DFT results

Formula & Symmetry & Method & Result \\
\hline
Nb (110) on top of Ti2N (110) & - & r2SCAN+rVV10 & work of separation 3.70 J/m²; work of adhesion (at most twice the metal's surface energy) 3.70 J/m²; contact angle 60.4 degrees; spacing 1.65 Å \\
Os (0001) on top of HfN (001) & - & r2SCAN+rVV10 & work of separation 4.05 J/m²; work of adhesion (at most twice the metal's surface energy) 4.05 J/m²; contact angle 83.6 degrees; spacing 2.48 Å \\
CuAlSe2 (110) (I-42d)/PbTiO3 (110) (Pm-3m) interface & - & r2SCAN+rVV10 & shortest distance across 1.75 Å; interface dipole 1.43 eV \\
KPrTe2 (0001) (R-3m)/InSe (0001) (P6_3/mmc) interface & - & r2SCAN+rVV10 & work of separation 0.201 J/m²; shortest distance across 3.18 Å; interface dipole -1.69 eV \\
ZnPdF6 (0001) (R-3)/Si (111) (Fd-3m) interface & - & r2SCAN+rVV10 & work of separation 4.28 J/m²; shortest distance across 1.60 Å; interface dipole 3.60 eV \\
MoB (001) (I4_1/amd)/SrS (100) (Fm-3m) interface & - & r2SCAN+rVV10 & shortest distance across 2.71 Å; interface dipole 1.96 eV \\
MgS (100) (Fm-3m)/BN (0001) (P6_3/mmc) stack & - & r2SCAN+rVV10 with HSE06 band edges & valence offset (film less substrate) 0.886 eV; conduction offset (film less substrate) -0.797 eV \\
Mn2Fe3Si & P4/nmm, No. 129 & DFT (r2SCAN) & density 7.13 g/cm³; energy above competing phases 33 meV/atom; cohesive energy 4.34 eV/atom; states at Fermi level 0.55 per eV per atom \\